Mn6CdGaC2 [P4/mmm]
functional: WC
total magnetic moment per atom: 1.24 μ_B/atom

iron nickel boride (Fe3NiB4) [Cm, monoclinic]
functional: r2SCAN+rVV10
total magnetic moment per atom: 0.61 μ_B/atom

AsClCuSc [R3m, rhombohedral]
functional: vdW-DF
total magnetic moment per atom: 0.00 μ_B/atom

Ni2O8Se2Te [C2/c, monoclinic]
functional: r²SCAN
total magnetic moment per atom: 0.00 μ_B/atom

Mn2P2S3Se3 [Cm, monoclinic], (001) biaxial strain, ε∥ = -1.5%, ε⊥ = 0
functional: LDA+U
total magnetic moment per atom: 0.00 μ_B/atom

WC-type CV
functional: TPSS
total magnetic moment per atom: 0.34 μ_B/atom

rubidium scandium vanadium oxide (RbScV2O7) [P2/c, monoclinic]
functional: r²SCAN
total magnetic moment per atom: 0.00 μ_B/atom

CdCr2S4 thiospinel, ε_biax = +1% in the (001) plane
functional: PBE+U
total magnetic moment per atom: 0.86 μ_B/atom
experimental value: unstrained CdCr2S4 (spinel, Fd-3m): saturation moment per atom = 0.843 μB

chromium telluride (Cr3Te) [Fm-3m, cubic]
functional: r²SCAN
total magnetic moment per atom: 0.79 μ_B/atom

strontium ruthenium oxide (SrRuO3) [I4/mcm, tetragonal], ε_biax = +0.8% in the (001) plane
functional: PBEsol
total magnetic moment per atom: 0.32 μ_B/atom
experimental value: unstrained SrRuO3 (GdFeO3-type orthorhombic perovskite, Pnma): saturation moment per atom = 0.32 μB (approximate)

hafnium iron germanide (HfFe6Ge6) [P6/mmm, hexagonal]
functional: TPSS
total magnetic moment per atom: 0.90 μ_B/atom

intermetallic NiPd [P-3m1, trigonal], uniaxially strained by -0.75% along [1-100]
functional: PBE
total magnetic moment per atom: 0.51 μ_B/atom

VTa2NbO8 [Cmm2], -1% biaxial strain in the (001) plane
functional: PBEsol
total magnetic moment per atom: 0.27 μ_B/atom

rubidium potassium manganese fluoride (RbK2Mn2F7) [I4/mmm, tetragonal]
functional: r²SCAN
total magnetic moment per atom: 0.00 μ_B/atom

chromium aluminum oxide (Cr2AlO4) [I41/amd, tetragonal]
functional: PBE
total magnetic moment per atom: 0.00 μ_B/atom

scandium bismuth iron oxide (ScBi2FeO6) [R3, rhombohedral], ε_biax = +1.5% in the (0001) plane
functional: PBEsol+U
remark: not the ground state
total magnetic moment per atom: 0.50 μ_B/atom